{"compound": "reactant complex of the gas-phase ligand exchange Ru(EtCp)(dmpd) + AlCl3 → Ru(EtCp)Cl + Al(dmpd)Cl2", "system": "singlet; dmpd: 2,4-dimethylpentadienyl", "method": "ωB97X-D3(BJ)", "distance between the Ru and C atoms whose bond is broken in the reaction [angstrom]": 2.15, "Mayer bond order for the ruthenium–carbon bond that undergoes cleavage in the reaction": 2.91, "distance between the Al and Cl atoms whose bond is broken in the reaction [angstrom]": 2.16, "Mayer bond order for the aluminum–chlorine bond that undergoes cleavage in the reaction": 1.03, "Ru-Cl bond distance (bond that forms during the reaction) [angstrom]": 3.79, "MBO of the Ru–Cl bond that forms in the reaction": 0.03}
{"compound": "molybdenum hemicarbide", "space_group": "Pbcn", "system": "oxygen at an interstitial site (Oᵢ), additional low-energy O_i geometry, neighbours Mo ×4 and C ×3, nearest pristine-lattice Mo site at 1.54 Å", "method": "DFT (r2SCAN)", "remark": "rough, from a coarse k-mesh", "defect relaxation volume [Å3]": 8.3}
{"compound": "clean (111) surface of iridium", "system": "surface Ir atom (bonded to 9 Ir, and to N of the adsorbate; 0.2 Å above the adsorbate-free surface's top heavy atom; one of 2 alike) beside intact adsorbed HfCp(NMe2)3, θ = 0.98 nm⁻²", "method": "RPBE ΔSCF on r²SCAN+rVV10 geometries", "remark": "its lab check passed, but had no case like this; partly dissociated, with a bond stretched by over 18%", "EB(Ir 4f7/2) (EF = 0, calibrated to one experimental line) [eV]": 60.67, "binding energy offset of the iridium 4f7/2 photoemission peak from the substrate's own peak [eV]": -0.14}
{"compound": "clean (2 × 1) Si(001) surface", "system": "band of the bend of H bonded to Si and Sn (the higher in wavenumber of 2 such; one mode per cell) at the reacting site after the step SnH4(g) → SnH3* + H* (at neighbouring atoms of two dimers in one row (bare Si and bare Ge)), A_cell = 2.4 nm²", "method": "r²SCAN+rVV10", "remark": "the product may have lower forms", "harmonic frequency ω [cm-1]": 664, "harmonic wavenumber with deuterium substituted for hydrogen [cm-1]": 470}
{"compound": "initially unterminated α-Al₂O₃(0001) carrying O-to-2 F replacements at 10.2 per nm²", "system": "recoil ejection of AlF from the surface, AlF (bridging ligands included) kicked normal to and out of the surface, 1 Al-O, 3 Al-F and 1 F-Al bonds to the surface, Al lying 2.74 Å below the top atom, 1.37 nm² lateral cell, 0 K", "method": "r²SCAN+rVV10 on r²SCAN geometries", "remark": "not checked against measurements", "energy to remove a neutral AlF fragment to infinity without any relaxation [eV]": 14.46}
{"compound": "Mg_n cluster (n = 6) on silylated α-cristobalite SiO₂(101) (OSiMe3 coverage 2.4 nm⁻², OH coverage 2.4 nm⁻²)", "system": "lowest total energy among the structures sampled, no cluster-surface reaction", "method": "rev-vdW-DF2", "remark": "the same calculation in r2SCAN+rVV10 missed its lab check; an atom lies within the surface; may include a change of the surface itself; includes the cost of raising sunken adatoms to the surface; rests on an intact structure that is metastable against reacting with the surface", "binding energy per atom relative to isolated adatoms (positive = bound) [eV]": 0.24, "E_detach (one atom to an isolated adatom) [eV]": 0.36}
{"compound": "amorphous In-Ga-O with In:Ga = 1:5", "system": "Ga atom (bonded to 5 O; 3.59 Å from the defect) at interstitial H (charge -1; as H on metal; nearest metals Ga at 1.6 Å, In at 2.3 Å, Ga at 3.0 Å, In at 3.1 Å and Ga at 3.2 Å)", "method": "HSE06 on r²SCAN geometries", "remark": "such values missed their lab check; a learned potential made the glass; usually not the lowest form at this charge", "⁷¹Ga NMR quadrupolar coupling parameter C_Q [MHz]": -13.2}
{"compound": "In-Ga-Zn oxide (amorphous, 1:3:6 metal atomic ratio)", "system": "O atom (bonded to 1 In, 1 Ga and 2 Zn at 1.92 to 2.17 Å), quenched structure 8, no defects", "method": "LAK on r²SCAN geometries", "remark": "such values missed their lab check; a learned potential made the glass", "C_Q(¹⁷O) [MHz]": -1.92}